With r²SCAN+rVV10, we obtain for one nitrogen atom on defect-free free-standing hexagonal bilayer SiO$_2$ (remark: r2SCAN+rVV10 missed the one such barrier measured) a TS energy for crossing the sheet (free-atom reference) of 0.18 eV and an energy relative to ½ N2 (at the transition state for passing through) of 4.96 eV.
Calculations on single Pd atom on freestanding pristine monolayer 1T-ZrS$_2$ with RPBE on r²SCAN+rVV10 geometries (remark: the same calculation in r2SCAN+rVV10 missed its lab check; may not be converged) yield an E$_{TS}$ − E$_{free}$ atom for penetration through the sheet of -0.26 eV.
Calculations on one W atom on free-standing graphene bearing a double vacancy with 4 rim substitutions alternating between N and O with HSE06+rVV10 on r²SCAN+rVV10 geometries (remark: the same calculation in r2SCAN+rVV10 missed its lab check) yield an E$_{TS}$ − E$_{free}$ atom for penetration through the sheet of -2.76 eV and a transition-state energy for passing through the sheet, relative to an adatom on the pristine sheet of -2.21 eV.
With RPBE-D3(0) on r²SCAN+rVV10 geometries, we obtain for one chlorine atom on defect-free free-standing hexagonal bilayer SiO$_2$ (remark: r2SCAN+rVV10 missed the one such barrier measured; partly strain, at r2SCAN+rVV10's lattice constant) a TS energy for crossing the sheet (free-atom reference) of 0.73 eV and an energy relative to ½ Cl2 (at the transition state for passing through) of 2.03 eV.
With HSE06+rVV10 on r²SCAN+rVV10 geometries, we obtain for individual W atom on a free-standing 1H-MoS$_2$ membrane with a hole of one Mo atom and the six S atoms bonded to it (remark: the same calculation in r2SCAN+rVV10 missed its lab check; includes a lasting relaxation of the sheet; the empty opening is metastable) an E$_{TS}$ − E$_{free}$ atom for penetration through the sheet of -7.57 eV and a transition-state energy for passing through the sheet, relative to an adatom on the pristine sheet of -5.73 eV.
Calculations on single Sc atom on freestanding pristine monolayer 1T-PtSe$_2$ with r²SCAN+rVV10 (remark: this method missed its lab check; may not be converged) yield an E$_{TS}$ − E$_{free}$ atom for penetration through the sheet of -4.15 eV and a ΔE$_{TS}$ for passing through the sheet (ref. bulk Sc) of 0.04 eV.
With rev-vdW-DF2 on r²SCAN+rVV10 geometries, we obtain for a single Ir adatom on suspended graphene with one C vacancy, biaxially stretched by 2% (remark: the same calculation in r2SCAN+rVV10 missed its lab check; the saddle is unconfirmed) an E$_{TS}$ − E$_{free}$ atom for penetration through the sheet of -7.47 eV and a transition-state energy for passing through the sheet, relative to an adatom on the pristine sheet of -5.82 eV.
With rev-vdW-DF2 on r²SCAN+rVV10 geometries, we obtain for single Ag atom on freestanding pristine monolayer 1T-PtS$_2$ (remark: the same calculation in r2SCAN+rVV10 missed its lab check; the highest hop lies on one face, not in the crossing) an E$_{TS}$ − E$_{free}$ atom for penetration through the sheet of 1.78 eV.
With rev-vdW-DF2 on r²SCAN+rVV10 geometries, we obtain for single Rh atom on freestanding 1T-HfSe$_2$ monolayer with one Se vacancy in the top Se layer (remark: the same calculation in r2SCAN+rVV10 missed its lab check; may not be converged) an E$_{TS}$ − E$_{free}$ atom for penetration through the sheet of -4.93 eV and a transition-state energy for passing through the sheet, relative to an adatom on the pristine sheet of -0.25 eV.
With r²SCAN+rVV10, we obtain for one Sb atom on free-standing monolayer 1T-PtSe2 with one Pt vacancy (remark: this method missed its lab check; the highest hop lies on one face, not in the crossing) an E$_{TS}$ − E$_{free}$ atom for penetration through the sheet of -1.03 eV, a ΔE$_{TS}$ for passing through the sheet (ref. bulk Sb) of 1.76 eV and a transition-state energy for passing through the sheet, relative to an adatom on the pristine sheet of 0.01 eV.
With rev-vdW-DF2 on r²SCAN+rVV10 geometries, we obtain for a lone Sb atom on free-standing graphene with a six-atom hole made by deleting a single ring (remark: the same calculation in r2SCAN+rVV10 missed its lab check; the saddle is unconfirmed) an E$_{TS}$ − E$_{free}$ atom for penetration through the sheet of -6.07 eV and a transition-state energy for passing through the sheet, relative to an adatom on the pristine sheet of -5.89 eV.
With RPBE on r²SCAN+rVV10 geometries, we obtain for Mo adatom on a free-standing 1T-ZrS$_2$ monolayer with a nearest-neighbour S divacancy across the layer, one vacancy in the top and one in the bottom face (remark: the same calculation in r2SCAN+rVV10 missed its lab check; may not be converged; includes a lasting relaxation of the sheet; the empty opening is metastable) an E$_{TS}$ − E$_{free}$ atom for penetration through the sheet of -2.25 eV and a transition-state energy for passing through the sheet, relative to an adatom on the pristine sheet of 1.37 eV.